[r2SCAN meta-GGA] (11-20)-oriented Cs3(B12H12)Cl surface in No. 166, terminated by half a layer of Cs, with 2 H beneath: outer atoms move out from slab middle (Cs) = -0.32 Å
[r²SCAN+rVV10] (001)-oriented K2Na(CO3)(HCO3)·2H2O surface in No. 62, H-terminated, with 2 O beneath: outer atoms move out from slab middle (H) = 0.43 Å
[r2SCAN meta-GGA] Ag2Te4O11 in P-1, (001) surface, ending in Ag over half a plane of Te and O: outer atoms move out from slab middle (Ag) = -0.42 Å
[r2SCAN meta-GGA] (100)-oriented L10 CoNi surface in No. 123, terminated by half a layer of Co, with Ni beneath: outer atoms move out from slab middle (Co) = -0.15 Å
[r²SCAN+U+rVV10] (10-2)-oriented K2Co(CO3)2·4H2O surface in No. 14, H-terminated, with K beneath: outer atoms move out from slab middle (H) = -0.22 Å
[r2SCAN meta-GGA] Rb3PO4 in Pnma, (011) surface, ending in Rb over Rb and O: outer atoms move out from slab middle (Rb) = -0.42 Å
[r2SCAN meta-GGA] cesium lanthanum sulfate (CsLa(SO4)2) in No. 14, (10-2) slab, O-terminated, with O, O and SO beneath: outer atoms move out from slab middle (O) = 0.04 Å
[r2SCAN meta-GGA] (110)-oriented Sr2RhF8 surface in No. 12, F-terminated, with Sr beneath: outer atoms move out from slab middle (F) = 0.07 Å